First-principles data

## an O vacancy with 2 N in place of 2 O beside it near the interface of amorphous HfO2 on amorphous InGaZn4O7, 0.2 Å into the amorphous HfO2 from interface 1
DFT (r2SCAN) results
remark: one site in one model; shallow levels aren't counted; the defect moves or rebonds away from this site
q for E_VBM ≤ EF ≤ E_CBM in a-InGaZn4O7: 4 e

## gas-phase reaction BH2(OiPr) → BH + iPrOH
PBE0-D3(BJ) results
remark: not checked against measurements; the saddle lies below the separated products
HTS − H_reactants at 298 K, single step: 451.3 kJ/mol
activation entropy ΔS‡ at T = 298 K and p = 1 bar for a single step: 11 J/(mol K)

## clean Si(001)-(2×1), reaction BH3(g) → BH2* + H* (dissociative adsorption; BH2 goes to the Si atom and H to the P atom) at the two atoms of one dimer (bare Si and bare P), 2.36 nm² cell
transition-state theory on rev-vdW-DF2//r2SCAN+rVV10 results
remark: r2SCAN+rVV10 missed its lab check on barriers; a lower path may exist
log10 of the rate constant in s⁻¹ from the adsorbed state at 400 °C: 7.0
log10 of the rate constant in s⁻¹ from the adsorbed state at 600 °C: 8.6
log10 of the rate constant in s⁻¹ from the adsorbed state at 800 °C: 9.7
log10 of the rate constant in s⁻¹ from the adsorbed state at 1000 °C: 10.4

## gas-phase dissociative electron attachment e⁻ + SbCl2(OEt) → SbCl2 + OEt⁻
ωB97M-V//ωB97X-D3(BJ) results
remark: not checked against measurements
Eth (thermochemical, 0 K): 1.50 eV